According to r2SCAN, a 2D sheet of InSbSeTe2 (bilayer, one layer rotated by 180°, Te directly above Se) has a calculated Eg^dir of 0.458 eV.